Simulation summary

- gaseous MnO2, name: manganese dioxide: ωB97X-D3(BJ) ω$_{harm}$ (mode 1 of 3, numbered by increasing wavenumber) 275 cm⁻¹, ω$_{harm}$ (mode 2 of 3, numbered by increasing wavenumber) 970 cm⁻¹, ω$_{harm}$ (mode 3 of 3, numbered by increasing wavenumber) 1049 cm⁻¹
- OH-terminated amorphous SiO$_2$ (4.1 OH nm⁻²), surface O atom (bonded to Si, and to Si of the adsorbate; 0.3 Å below the adsorbate-free surface's top heavy atom; one of 2 alike) beside the adsorbed product of the step O-H* + O-SiH2I* → (O)2SiH2* + HI (earlier: SiH2I2 binds at O-H and loses I as HI), surface coverage 0.69 nm⁻²: r2SCAN+rVV10 (remark: one small patch, and a learned potential made the glass; the surface is metastable, as it has a lower form; the product may have lower forms) O–Si bond length 1.62 Å, interatomic distance of the O-Si bond (substrate to adsorbate) 1.63 Å
- isolated B⁰–Sr⁰ atom pair, unrestricted formalism, lowest electronic state obtained: scalar-relativistic r2SCAN number of unpaired electrons (n$_α$ − n$_β$) at r = 1.5 Å 1, number of unpaired electrons (n$_α$ − n$_β$) at r = 1.6 Å 1, number of unpaired electrons (n$_α$ − n$_β$) at r = 1.8 Å 3, number of unpaired electrons (n$_α$ − n$_β$) at r = 2 Å 3, number of unpaired electrons (n$_α$ − n$_β$) at r = 2.2 Å 3
- glassy InGaZnO$_4$, O atom (neighbours Ga at 1.85 Å (which has 4 O), In at 2.12 Å (5 O), In at 2.15 Å (5 O); 3.6 Å from the defect) at an O vacancy (charge 0; the missing O was bonded to 3 In and 1 Ga; nearest metals Ga at 1.4 Å, In at 1.9 Å, In at 2.2 Å, In at 2.6 Å and Ga at 3.4 Å): LAK ΔSCF on r2SCAN geometries (remark: not checked against measurements; a learned potential made the glass) ΔBE(O 1s) relative to the O mean in the defect-free film -0.14 eV
- 3C-SiC, point defect Pt$_{C}$, defect charge +1, spin moment 1 μ$_B$, 1×10²⁰ defects per cm³, phonon-electron scattering not included: HSE06 (partly with r2SCAN force constants) + T-matrix and Boltzmann transport (remark: the same calculation in r2SCAN missed its lab check on dopants that give free carriers; the defect's scattering is probably a little low; leaves out scattering by the defect's spin or reorientation; from a small supercell, whose images affect the defect strongly) phononic thermal conductivity k$_{ph}$ at 200 K 179 W/mK, phononic thermal conductivity k$_{ph}$ at 400 K 136 W/mK, phononic thermal conductivity k$_{ph}$ at 600 K 107 W/mK
- decomposition of surface-bound SiCl$_2$ to surface-bound SiCl and Cl on Rh(111) with 7.9 coadsorbed CO per nm², periodic surface cell of 1.01 square nanometres: optB88-vdW//rev-vdW-DF2 (remark: the same calculation in rev-vdW-DF2 missed its lab check on clean surfaces' barriers) E$_a$ from the adsorbed reactant 0.48 eV, reverse activation barrier from the separately adsorbed products 0.52 eV, ΔΔE_TS (covered − clean, each vs. gas phase) 0.81 eV
- B adatom overlayer on Cu(111), periodic surface cell of 0.9 square nanometres: r2SCAN+rVV10//rev-vdW-DF2 integral formation energy per adsorbate at 1.1 nm⁻², BH$_3$(g)/H$_2$(g) references 0.76 eV, integral formation energy per adsorbate at 23.3 nm⁻², BH$_3$(g)/H$_2$(g) references -0.81 eV
- amorphous In-Ga-O with In:Ga = 3:1, In atom (neighbours O at 2.03, 2.09, 2.13 and 2.24 Å; nearest metal In at 2.90 Å; 2.02 Å from the defect) at an O vacancy holding one H (charge 0; as H on metal; the missing O was bonded to 2 In and 1 Ga; nearest metals In at 2.0 Å, In at 2.1 Å, In at 3.4 Å, In at 3.5 Å and In at 3.7 Å): HSE06 on r2SCAN geometries (remark: a learned potential made the glass; this form is never the stable one in HSE06) spin-up minus spin-down s-electron count in the atomic PAW sphere 0.054 electrons, n$_p$↑ − n$_p$↓ within the atomic PAW sphere 0.052 electrons, atomic d spin population ρ$_d$ within the PAW radius 0.015 electrons
- the reaction cyclo[C(CCH3)CCCHCH]* → cyclo[C(CCH2)CCCHCH]* + H* on Ni/Si-terminated NiSi(111): harmonic transition-state theory on optB88-vdW//rev-vdW-DF2 (remark: the same calculation in rev-vdW-DF2 missed its lab check on barriers) log10(k$_1$/s⁻¹), forward step, T = 200 °C 4.4, log10(k$_1$/s⁻¹), forward step, T = 300 °C 5.8, log10(k$_1$/s⁻¹), forward step, T = 400 °C 6.8, log10 of the site-normalized backward rate constant in s⁻¹ at unit coverages, 300 °C 4.9
- vacant O site in amorphous In–Ga–Zn oxide (In:Ga:Zn = 3:1:1), sample #2, 168 atoms: DD-PBE0 + transition-state theory with r2SCAN prefactors (remark: a learned potential made the glass; not checked against measurements) activation energy of diffusion for the defect in the +2 charge state, 100–400 °C 1.63 eV, log10 of the pre-exponential factor of the diffusion coefficient in cm²/s, q = +2, from 100 to 400 °C -1.5
- surface dissociation step H$_2$(ad) → 2 H(ad) on molybdenum(321) with a pre-existing fluorine coverage of 10.8 atoms per nm², periodic surface cell of 1.11 square nanometres: optB88-vdW//rev-vdW-DF2 (remark: the same calculation in rev-vdW-DF2 missed its lab check on clean surfaces' barriers) E$_a$ from the adsorbed reactant 0.53 eV, reverse activation barrier from the separately adsorbed products 0.85 eV, transition-state energy referenced to the vapour-phase reactant 0.43 eV
- CCCCC(a) → CCCC(a) + C(a) on the iridium (111) surface: RPBE//rev-vdW-DF2 E$_a$ from the adsorbed reactant 1.38 eV
- gas-phase reaction SiI3OCH3 → SiIOCH3 + I2: optB88-vdW//PBE0-D3(BJ) (remark: not checked against measurements) Δ$_r$H(298 K) 241.5 kJ/mol
- OH-terminated amorphous Al$_2$O$_3$ (7.2 OH nm⁻²), Cl atom (in C3H7Cl2Si; bonded to Si; one of 2 alike) of reacted Si(nPr)Cl3 (split into C3H7Cl2Si (on O) and Cl (with no bond to the surface)), surface coverage 0.90 nm⁻²: HSE06 ΔSCF on r2SCAN+rVV10 geometries (remark: its lab check passed, but had no case like this; one small patch, and a learned potential made the glass; the surface is metastable, as it has a lower form; other products may be lower) Cl 2p3/2 binding energy (referenced to the vacuum level of the adsorbate-free surface, calibrated to one measured line) 205.30 eV
- gas-phase dissociation Si(O)HMe⁺ → Si(O)H + CH3⁺: ωB97M-V//ωB97X-D3(BJ) (remark: not checked against measurements; the ion is at best metastable) energy of dissociation at 0 K 3.49 eV
- rock-salt MgO, V$_{Mg}$–F$_{O}$ center, lowest-energy configuration for each charge state: DD-r2SCAN (remark: not checked against measurements) acceptor ionization energy (0/−1) 1.87 eV, pressure dependence of the (0/-1) level above E$_V$, d(E$_T$ − E$_V$)/dP 3 meV/GPa, d[E$_C$ − ε(0/-1)]/dP 62 meV/GPa
- gas-phase reaction Rh(hfac)(C2H4)2 + H2 → RhH(C2H4)2 + Hhfac, hfac: hexafluoroacetylacetonato: ωB97M-V//PBE0-D3(BJ) (remark: not checked against measurements; the saddle lies below the separated products; oxidative addition wasn't searched) one-step enthalpic barrier at 298 K, measured from the isolated reactants 115.0 kJ/mol, ΔG‡ (298 K, 1 bar), one step, relative to separated reactants 144 kJ/mol, ΔG‡ (500 K, 1 bar), one step, relative to separated reactants 166 kJ/mol, ΔG‡ (700 K, 1 bar), one step, relative to separated reactants 188 kJ/mol
- gaseous SnF2I, name: difluoroiodotin: ωB97M-V without VV10//ωB97X-D3(BJ) dipole moment μ 3.02 D
- a-Si$_3$N$_4$ with 4.3 NH$_2$/nm² and 4.3 NH/nm², reaction Ru(PhEt)(Et-chd) → Ru(PhEt)* + Et-chd (Ru(PhEt)(Et-chd) = (1-ethyl-1,4-cyclohexadiene)(ethylbenzene)ruthenium), 1.16 nm² periodic slab model: HSE06-D3(BJ)//r2SCAN+rVV10 (remark: not checked against measurements; its edge-sharing tetrahedra may be unusually reactive; one patch of a glass that a learned potential made; the slab has a lower form) ΔE$_r$ for forming the adsorbed products from the non-interacting reactants 0.73 eV, reaction energy from the separated reactants to the separated products 1.34 eV, E$_{des}$ of the gaseous product 0.61 eV
- Ta_2 cluster on TiN(111) with NH at 100% of the next-layer N sites, putative global minimum, including any reaction with the surface: RPBE (remark: the same calculation in r2SCAN+rVV10 missed its lab check; it reacts with the surface, and a lower structure may well be missing; an idealized termination) energy released per atom when isolated adatoms aggregate into the cluster (positive if exothermic) -0.61 eV, E/atom above the bulk metal 0.54 eV, E$_b$ = (E$_{slab}$ + n E$_{atom}$ − E$_{cluster}$/slab)/n 6.94 eV
- gas-phase dissociative ionization e⁻ + Ge(OH)(hfac) → Ge(OH) + hfac⁺ (rearranged) + 2 e⁻, hfac: hexafluoroacetylacetonato: PBE0-D3(BJ)//ωB97X-D3(BJ) (remark: not checked against measurements) minimum energy thermochemically required for the reaction at 0 K 14.21 eV
- isolated Al⁰–Pt⁰ atom pair, unrestricted formalism, lowest electronic state obtained: scalar-relativistic LDA (remark: unlike r2SCAN's) number of unpaired electrons (n$_α$ − n$_β$) at r = 0.5 Å 1, number of unpaired electrons (n$_α$ − n$_β$) at r = 1 Å 1
- Mo$_{80}$Al$_{20}$ as a non-crystalline solid, rapidly cooled from the liquid state: PBEsol (remark: one sample is partly crystalline; not fully relaxed; a learned potential made the glass) min. Al–Al NN distance 2.41 Å, minimum Al–Mo interatomic distance 2.45 Å, min. Mo–Mo NN distance 2.37 Å
- HfO$_2$ (space group P2$_1$/c), baddeleyite-type, a < b < c setting, β = 100°, isotropic in-plane tensile strain in (010), stress-free along the normal: RPBE (remark: past the first instability in r2SCAN) mean in-plane Cauchy stress at a biaxial strain of 5% 10.3 GPa, mean in-plane Cauchy stress at a biaxial strain of 6% 10.1 GPa
- Ni$_2$Si (space group Pnma), V_Ni–F complex, symmetry-distinct Ni site of lowest energy, F–Si coordination number 1, vacancy creation included, F$_2$ gas and elemental Ni as reservoirs: r2SCAN (remark: not checked against measurements) energy of solution ΔE$_{sol}$ (ZPE not included) 0.28 eV, E$_{sol}$ (with ZPE) 0.30 eV
- Gd in place of Hf at the 180° domain wall on (100) in polar orthorhombic (Pca21) HfO2, with the tetragonal pattern kept and the polar layers in register, charge -1, defect at (0, 0, 0) of the non-polar parent's cell, one defect per 51 Å² of wall: PBEsol on r2SCAN+rVV10 geometries (remark: not checked against measurements; uncorrected for its images' field, which can attract the wall) absolute value of the defect energy difference between the two domains 0.004 eV
- RhAl (space group Pm-3m), Rh vacancy at the antiphase boundary on (110), with a shift of 1/2[1-11], after sliding sideways from the ideal structure: r2SCAN (remark: not checked against measurements; the reference site may not be converged) segregation energy at the site closest to the fault plane (negative = bound) 0.081 eV
- a free-standing (001) film of 6 cation layers cut from polar orthorhombic (Pca21) Hf0.5Zr0.5O2, polar axis c, Hf and Zr in alternate planes, at +3% biaxial strain, with 1 × (OH⁻ added on the positive face and H⁺ added on the negative face) per 28 Å² cell: LDA on r2SCAN+rVV10 geometries (remark: not checked against measurements) E$_{bulk}$(parent crystal, same strain) − E$_{bulk}$(monoclinic P21/c, unstrained) 170.2 meV per cation
- cyclo[CH(SiCl$_3$)CHCHCHCH]* to cyclo[CH(SiCl$_2$)CHCHCHCH]* + Cl* over Si-terminated C54-TiSi$_2$(111): harmonic transition-state theory on r2SCAN+rVV10//rev-vdW-DF2 (remark: the same calculation in rev-vdW-DF2 missed its lab check on barriers) log10(k$_1$/s⁻¹), forward step, T = 200 °C 2.2, log10(k$_1$/s⁻¹), forward step, T = 300 °C 4.4, log10(k$_1$/s⁻¹), forward step, T = 400 °C 5.9, log10 of the site-normalized backward rate constant in s⁻¹ at unit coverages, 300 °C 0.0, base-10 logarithm of the reactive sticking coefficient at 300 °C -8.1
- the gas-phase reaction SiI3N(C(CH3)(NCH(CH3)2))(CH(CH3)2) → SiI2N(C(CH3)(NCH(CH3)2))(CH(CH3)2) + I: r2SCAN-D4//PBE0-D3(BJ) Δ$_r$H(298 K) 233.6 kJ/mol
- amorphous In-Ga-Zn oxide (In:Ga:Zn = 5:1:6), Ga atom (bonded to 4 O; 3.99 Å from the defect) at an O vacancy (charge 0; the missing O was bonded to 2 In and 1 Ga; nearest metals Ga at 1.5 Å, In at 1.8 Å, Zn at 3.2 Å, In at 3.3 Å and Zn at 3.4 Å): HSE06 on r2SCAN geometries (remark: such values missed their lab check; a learned potential made the glass; includes a lasting rearrangement of the glass; the sign means little, as η is near 1) C_Q (e²qQ/h) of ⁷¹Ga -13.0 MHz
- a bilayer of MoSSe (S-Mo-Se from the bottom) on MoSe2 in AbA CbC stacking, sites lettered from the bottom, anions in capitals, strained to a common lattice: HSE06 on r2SCAN+rVV10 geometries (remark: not checked against measurements) VB edge position at K relative to E$_{vac}$ on the upper side -4.978 eV, layer-projected weight of the valence band maximum (VBM) on layer 1 from the bottom 100 %, layer-projected weight of the valence band maximum (VBM) on layer 2 from the bottom 0.00 %, conduction band minimum at K relative to the top vacuum level -3.811 eV, layer 1 character of the conduction-band minimum (bottom layer = 1) 0.00 %, layer 2 character of the conduction-band minimum (bottom layer = 1) 100 %